First-principles data

| Compound | Symmetry | Functional | Width of hyperbolic range [eV] | Mean interband ε2 from 800 to 2500 nm |
|---|---|---|---|---|
| orthorhombic Ca2Pd3Ga4 intermetallic | Cmce | r2SCAN | 0.00 | 47 |
| layered perovskite Sr2RuO4 | - | r2SCAN | 0.96 | 0.11 |
| tetragonal Y5Ni2Bi intermetallic | I4/mcm | r2SCAN | 0.00 | 35 |
| Rh2AgB | P-3m1 | r2SCAN | 0.00 | 28 |
| Co5Al3 | Cmmm | r2SCAN | 0.00 | 26 |
| Ca2Cu7Ga3 | P2/m | r2SCAN | 0.00 | 34 |
| tetragonal Ca2Au4Ga3Sn intermetallic | P-4m2 | r2SCAN | 0.00 | 38 |
| monoclinic Ba3Mg2Zn4 intermetallic | C2/m | r2SCAN | 0.00 | 38 |
| orthorhombic ZrNb5 intermetallic | Cmmm | r2SCAN | 0.00 | 38 |
| tetragonal Y2RuZn intermetallic | P4/mmm | r2SCAN | 0.00 | 24 |
| monoclinic Ca2N2Br | C2/c | r2SCAN | 1.67 | 1.4 |
| tetragonal Y2Cu4AuGa3 intermetallic | P-4m2 | r2SCAN | 0.00 | 38 |
| IrZn2 | I4/mmm | r2SCAN | 0.00 | 12 |
| tetragonal NiCu6Ga intermetallic | I4/mmm | r2SCAN | 0.00 | 27 |
| Mg4Ni3Pd | R-3m | r2SCAN | 0.00 | 24 |
| orthorhombic La3Mg2Ga intermetallic | Cmmm | r2SCAN | 0.00 | 36 |